When YTaC2 (R-3m) is calculated with PET-OMat-S (machine-learned potential) (remark: without LO-TO splitting), the highest Γ-point phonon frequency is 654 cm⁻¹.